Computed values

When the band of the Si-O stretch of O bonded to Hf and Si (mixed with the antisymmetric Hf-O stretch of O bonded to Hf and Si; the 2nd highest in wavenumber of 3 such; one mode per cell) at the reacting site after the step O-H* + (O)2HfCl2* → (O)3HfCl* + HCl (earlier: HfCl4 binds at O-H and loses Cl as HCl, then the grafted group loses Cl as HCl to another O-H) on amorphous SiO2 with 4.1 OH/nm² (A_cell = 1.5 nm²) is calculated with rev-vdW-DF2 (remark: one small patch, and a learned potential made the glass; the product may have lower forms), the mean bond distance of the stretching bonds is 1.623 Å.